Task: estimate the hybrid DFT (HSE06) result for the H_i–H_i complex in monoclinic hafnium dioxide (overall spin moment 0 μB when the defect charge is 0, 1 μB when it is -1) (remark: one charge is never the lowest (negative U); one vibration describes it poorly; from an extrapolated curve; such values missed their lab check).
Answer: HR factor, q = -1, starting at the q = 0 geometry 15

Q: What does DD-r2SCAN give for O_i in quartz (silicon dioxide) (P3221) (overall spin moment 0 μB when the defect charge is 0, 1 μB when it is -1) (remark: a lower electronic state was found; one vibration describes it poorly; such values missed their lab check)?
A: The HR factor, q = 0, starting at the q = -1 geometry is 110, the effective mode energy in charge state 0, one-dimensional 0/-1 configuration coordinate is 35 meV, the effective mode energy in charge state -1, one-dimensional 0/-1 configuration coordinate is 52 meV and the PL band width W(0 K) for hole capture by the -1 state is 0.83 eV.

Task: estimate the DD-r2SCAN result for interstitial B in 4H-SiC (P63mc) (net spin 0 μB at charge +3 and 1 μB at charge +2, in a metastable form at charge +2) (remark: one vibration describes it poorly; from an extrapolated curve; such values missed their lab check).
Answer: HR factor, q = +2, starting at the q = +3 geometry 28

Task: estimate the HISS result for H_i in beta-silicon nitride (total magnetization (μB): 0 for q = +1, 1 for q = 0, metastable minimum for q = +1) (remark: a lower electronic state was found; one charge is never the lowest (negative U); one vibration describes it poorly; from an extrapolated curve; such values missed their lab check).
Answer: HR factor, q = 0, starting at the q = +1 geometry 38

Q: What does DFT (r2SCAN) give for V_La in A-type lanthanum(III) oxide (total magnetization (μB): 0 for q = -1, 1 for q = -2, metastable minimum for q = -2) (remark: one charge is never the lowest (negative U); one vibration describes it poorly; from an extrapolated curve; such values missed their lab check)?
A: The HR factor, q = -1, starting at the q = -2 geometry is 32.

Task: estimate the DD-r2SCAN result for interstitial Au in diamond cubic Si (Fd-3m) (net spin 0 μB at charge +1 and 1 μB at charge 0) (remark: one charge is never the lowest (negative U); one vibration describes it poorly; from an extrapolated curve; such values missed their lab check).
Answer: HR factor, q = 0, starting at the q = +1 geometry 18

Q: What does hybrid DFT (HSE06) give for Rh_Zn in B4 zinc(II) oxide (overall spin moment 2 μB when the defect charge is +1, 3 μB when it is 0) (remark: a lower electronic state was found; one vibration describes it poorly; from an extrapolated curve; such values missed their lab check)?
A: The HR factor, q = 0, starting at the q = +1 geometry is 53.

Task: estimate the hybrid DFT (HSE06) result for a vacancy of O next to interstitial H in InGaZnO4 (P2/m) (with its cations ordered, on the O site with 3 In + 1 Zn neighbours at a mean 2.12 Å, net spin 1 μB at charge +2 and 0 μB at charge +1, in a metastable form at charge +1) (remark: one charge is never the lowest (negative U); the pair isn't bound at some charges; one vibration describes it poorly; such values missed their lab check).
Answer: HR factor, q = +2, starting at the q = +1 geometry 57, effective mode energy in charge state +2, one-dimensional +2/+1 configuration coordinate 19 meV, HR factor, q = +1, starting at the q = +2 geometry 38, effective mode energy in charge state +1, one-dimensional +2/+1 configuration coordinate 18 meV and PL band width W(0 K) for hole capture by the +1 state 0.41 eV

Task: estimate the HISS result for P on Si's site in HfSiO4 (I41/amd) (net spin 1 μB at charge 0 and 0 μB at charge -1) (remark: one charge is never the lowest (negative U); it has rearranged away from the named sites; one vibration describes it poorly; such values missed their lab check).
Answer: HR factor, q = 0, starting at the q = -1 geometry 47, effective mode energy in charge state 0, one-dimensional 0/-1 configuration coordinate 68 meV, HR factor, q = -1, starting at the q = 0 geometry 48, effective mode energy in charge state -1, one-dimensional 0/-1 configuration coordinate 51 meV and PL band width W(0 K) for hole capture by the -1 state 0.58 eV

Task: estimate the DFT (r2SCAN) result for Hg_Zr in monoclinic zirconium oxide (total magnetization (μB): 0 for q = 0, 1 for q = -1, metastable minimum for q = -1) (remark: one charge is never the lowest (negative U); one vibration describes it poorly; from an extrapolated curve; such values missed their lab check).
Answer: HR factor, q = 0, starting at the q = -1 geometry 14

Q: What does hybrid DFT (HSE06) give for Nb on Si's site in zinc-blende SiGe (F-43m) (an ordered alloy, net spin 0 μB at charge +1 and 1 μB at charge 0) (remark: one vibration describes it poorly; such values missed their lab check)?
A: The HR factor, q = +1, starting at the q = 0 geometry is 18, the effective mode energy in charge state +1, one-dimensional +1/0 configuration coordinate is 14 meV, the HR factor, q = 0, starting at the q = +1 geometry is 31 and the effective mode energy in charge state 0, one-dimensional +1/0 configuration coordinate is 13 meV.

Q: What does hybrid DFT (HSE06) give for N_Al in wurtzite aluminum nitride (P63mc) (total magnetization (μB): 1 for q = -3, 0 for q = -4, metastable minimum for q = -3) (remark: an unsure charge correction; one vibration describes it poorly; such values missed their lab check)?
A: The HR factor, q = -3, starting at the q = -4 geometry is 32, the effective mode energy in charge state -3, one-dimensional -3/-4 configuration coordinate is 46 meV, the HR factor, q = -4, starting at the q = -3 geometry is 22, the effective mode energy in charge state -4, one-dimensional -3/-4 configuration coordinate is 50 meV and the PL band width W(0 K) for hole capture by the -4 state is 0.44 eV.

Task: estimate the DFT (r2SCAN) result for Te_O in beta-gallia (C2/m) (O site with Ga coordination number 3 and average bond distance 1.91 Å, supercell moment 0 μB for charge +4, 1 μB for charge +3) (remark: the same atoms are lower as another defect; a lower electronic state was found; one charge is never the lowest (negative U); one vibration describes it poorly; from an extrapolated curve; such values missed their lab check).
Answer: HR factor, q = +3, starting at the q = +4 geometry 48

Q: What does hybrid DFT (HSE06) give for V_P in zinc-blende indium(III) phosphide (F-43m) (overall spin moment 1 μB when the defect charge is +2, 0 μB when it is +1) (remark: one charge is never the lowest (negative U); one vibration describes it poorly; from an extrapolated curve; such values missed their lab check)?
A: The HR factor, q = +2, starting at the q = +1 geometry is 100.

Q: What does DD-r2SCAN give for O on P's site next to Zn on Ga's site in zinc-blende GaP (F-43m) (net spin 1 μB at charge -1 and 0 μB at charge -2) (remark: one charge is never the lowest (negative U); the pair isn't bound at some charges; one vibration describes it poorly; such values missed their lab check)?
A: The HR factor, q = -1, starting at the q = -2 geometry is 72, the effective mode energy in charge state -1, one-dimensional -1/-2 configuration coordinate is 17 meV, the HR factor, q = -2, starting at the q = -1 geometry is 22, the effective mode energy in charge state -2, one-dimensional -1/-2 configuration coordinate is 20 meV and the PL band width W(0 K) for hole capture by the -2 state is 0.20 eV.